Calculated properties

With r2SCAN meta-GGA, we obtain for VSiB (No. 141) a volume of 9.9 Å³ per atom.